Simulation summary

## LiFe₃Rh₄ [Im3̄m]
r²SCAN results
calculated band gap: 0.00 eV

## Mg₃WN₄ [I4̄2m]
HSE results
calculated band gap: 4.16 eV

## Al₂GeO₄ [Ama2]
HSE results
calculated band gap: 5.32 eV

## Cu₇InAl₆O₁₄ [P6₃/m]
HSE results
calculated band gap: 3.17 eV

## Ba₃Ge₄Te [Pnma]
r2SCAN+rVV10 results
calculated band gap: 1.35 eV

## Ga4Al2O9 [C2/m]
HSE results
calculated band gap: 4.79 eV

## K12BaY13BiS25 [P1]
HSE results
calculated band gap: 2.08 eV

## TiGeTe4 [Cmc21]
HSE results
calculated band gap: 0.73 eV